Calculated properties

Compound  System  Method  Remark  Ground-state QTAIM charge of Xe [e]  Xe Bader charge (core-hole state, incl. hole charge) [e]  ΔN_Bader of the adsorbate (core-hole state minus ground state, overestimates charge transfer)
clean anatase-TiO₂(101) slab  Xe atom (no bond to the surface) of reacted XeF2 (split into Xe (with no bond to the surface) and 2 × F (on Ti)), coverage 0.86 per nm²  r2SCAN on r2SCAN+rVV10 geometries  other products may be lower  0.02  0.98  0.11